Calculated properties

hybrid DFT (HSE06) gives orthorhombic Be<sub>2</sub>AsN<sub>3</sub> (Cmc2<sub>1</sub>) a calculated band gap E<sub>g</sub> of 5.04 eV.

DFT (PBEsol) predicts that monoclinic Zn<sub>3</sub>PI<sub>3</sub> (Pm) has a calculated band gap E<sub>g</sub> of 1.95 eV.